Simulation summary

## one F atom replacing one O atom in amorphous In-Ga oxide (In:Ga atomic ratio 1:1), on O site, pre-defect bond distances to Ga/In/In = 1.83/2.09/2.10 Å, EC − EF = 0, w.r.t. ½F2 and ½O2
HISS results
remark: a learned potential made the glass; not checked against measurements; one site in one model
E_f (q = +1): -0.15 eV

## adsorbed SiCH3 + adsorbed H → adsorbed CH4 + adsorbed Si over Cu(111)
RPBE//rev-vdW-DF2 results
remark: not checked against measurements
reaction energy relative to isolated adsorbed species, without coadsorbate interactions: 0.30 eV

## Rh2Si (space group Pnma), interstitial Si, Si-Rh dumbbell on Rh's site, lowest such form found
PBEsol + dilute-defect thermodynamics results
remark: not checked against measurements
E_f^eff (300 °C, stoichiometric): 4.03 eV
effective formation energy at 300 °C with 0.2 at.% excess Rh: 5.06 eV
effective formation energy at 300 °C with 0.2 at.% excess Si: 2.28 eV

## O_i defect in amorphous In-Zn oxide, cation ratio In:Zn = 1:1, at a site where it rests at charge 0 as a peroxide ion, with O bonded to Zn at 2.01 Å, Zn at 2.09 Å, In at 2.22 Å, and O bonded to In at 2.15 Å, In at 2.46 Å, Fermi level at the conduction band minimum, against ½O2
HSE06 (relaxed in HSE06) results
remark: a learned potential made the glass; not checked against measurements, and a related check on crystals missed; one site in one model
E_f (q = 0): 0.83 eV
E_f (q = -2): -0.81 eV

## reaction H2* → 2 H* on Si-terminated MnP-type RhSi(011) (axes b < a < c)
r2SCAN+rVV10//rev-vdW-DF2 results
remark: the same calculation in rev-vdW-DF2 missed its lab check; DFT didn't follow the whole path
activation barrier relative to the adsorbed reactant: 0.15 eV
TS energy vs. gas-phase reactant: 0.09 eV

## SiHI adsorbed on tetragonal MoSi2(110) with mixed Mo/Si termination
RPBE//rev-vdW-DF2 results
remark: the same calculation in rev-vdW-DF2 missed its lab check; some starts fell apart, so it may be short-lived
ΔEf (vs. SiH4(g), HI(g), H2(g)): -1.16 eV

## amorphous ZrSiO4, reaction Si-O + H2O → Si-OH + H-O of one molecule with one Si-O bond, at one 1.64 Å bond picked for a low transition state, with the attacked Si bonded to 4 O, and the leaving O to 1 Si and 2 Zr at angles of 100° and 137° to the bond
r2SCAN+rVV10 results
remark: barely checked against measurements; a learned potential made the glass; other bonds change too; probably about 0.2 eV too low, to judge by coupled cluster on molecules; the search is unsure in glasses with a metal; the highest of 2 saddles; the attacked bond doesn't fully break
reaction barrier measured from the free molecule and the empty glass: 0.02 eV

## indium gallium oxide (amorphous, 1 In per 2 Ga), Ga atom (bonded to 5 O; 2.61 Å from the defect) at an O vacancy (charge +2; the missing O was bonded to 1 In and 2 Ga; nearest metals Ga at 2.1 Å, In at 2.1 Å, Ga at 2.2 Å, Ga at 2.6 Å and Ga at 3.4 Å)
HSE06 on r2SCAN geometries results
remark: such values missed their lab check; a learned potential made the glass; includes a lasting rearrangement of the glass; the sign means little, as η is near 1
⁷¹Ga quadrupole coupling constant (C_Q): -6.4 MHz

## free-standing rs-AlN(100) (bulk space group Fm-3m, thickness of 5 cation layers), zero adsorbate coverage
HSE06 on r2SCAN+rVV10 geometries results
remark: not checked against measurements; the k-mesh can miss a band edge
electron affinity measured from the bulk EC to the mean of the two surface vacuum levels: -0.83 eV

## isolated Ru⁰–Os⁰ atom pair, lowest-lying state found, classical elastic scattering, repulsive part of the interaction, vs. relative kinetic energy
scalar-relativistic LDA results
remark: not checked against measurements
σm at 100 eV: 4.70 Å²
σm at 300 eV: 3.26 Å²
σm at 1000 eV: 1.97 Å²
σm at 3000 eV: 1.11 Å²

## gas-phase reaction Sn(NH2)(NMe2)3 → Sn(NMe2)3 + NH2
PBE0-D3(BJ) results
remark: not checked against measurements
bond dissociation enthalpy (BDE) at 298 K: 272.4 kJ/mol
entropy change of the reaction at 298 K and 1 bar: 157 J/(mol K)

## Hf substituted at the Ti position in non-crystalline Ti42C17N41, avg. over sites
DFT (r2SCAN) results
remark: not checked against measurements; a learned potential made the glass; some hops differ from the host atom's; sites were chosen for an easy hop of the host's atom
vacancy binding energy, Eb, with a neighbouring Ti vacancy (positive if attractive): 0.26 eV
difference in vacancy-mediated diffusion activation energy from Ti self-diffusion, taken as barrier difference less vacancy binding energy: -0.13 eV